Calculated properties

ZrMoSe4 (space group Cm), sheet, 2 layers; DFT-r2SCAN (remark: doubtful); CBM depth below vacuum: 5.71 eV
tetragonal HgCdS2(100) surface (space group P-4m2, tetragonal), 18.6 Å thick; SCAN+rVV10; CBM depth below vacuum: 5.07 eV
CsPb2Cl5 (space group Immm), (100) surface, 4.3 Å film; r²SCAN+rVV10; CBM depth below vacuum: 2.39 eV
rhombohedral BiInSe2(10-10) surface (space group R-3m, rhombohedral), 6.1 Å thick; DFT-PBEsol; CBM depth below vacuum: 3.98 eV
monoclinic TaGaO4(110) surface (space group C2/m, monoclinic), 3.6 Å thick; SCAN; CBM depth below vacuum: 3.50 eV
monoclinic AuNaSe2(010) surface (space group P21/c, monoclinic), 12.5 Å thick; HSE12s+SOC; CBM depth below vacuum: 4.71 eV
cubic IrKCs2H6(110) surface (space group Fm-3m, cubic), 9.3 Å thick; DFT-r2SCAN; CBM depth below vacuum: 1.34 eV
NaIO3 (space group Pnma), (100) surface, 6.4 Å film; r²SCAN+rVV10; CBM depth below vacuum: 3.21 eV
Pb4CdS5 (space group Immm), (100) surface, 8.2 Å film; revTPSS (remark: doubtful: the cells may differ in a second way, such as a distortion that only some of them made, so their differences needn't come from the stated change); CBM depth below vacuum: 3.23 eV
BeCd2O3 (space group Cmc21), (110) surface, 15.0 Å film; r²SCAN+D3(BJ)-ATM; CBM depth below vacuum: 4.85 eV
tetragonal Ag2NaAsO4(100) surface (space group I-42m, tetragonal), 12.3 Å thick; DFT (LDA); CBM depth below vacuum: 5.65 eV
rhombohedral Zn2CdMgTe4(11-20) surface (space group R3m, rhombohedral), 4.4 Å thick; DFT-PBEsol; CBM depth below vacuum: 3.15 eV
CuCoS2 (space group R-3m), (11-20) surface, 14.9 Å film; TM; CBM depth below vacuum: 5.22 eV
orthorhombic PbBrI(001) surface (space group Pnma, orthorhombic), 10.6 Å thick; rMS-RPBEl; CBM depth below vacuum: 3.90 eV
GdCuOSe (space group P4/nmm), (100) surface, 3.9 Å film; DFT-PBEsol; CBM depth below vacuum: 3.63 eV
Ca2ZrO4 (space group Pbam), (010) surface, 14.7 Å film; DFT-PBEsol; CBM depth below vacuum: 1.46 eV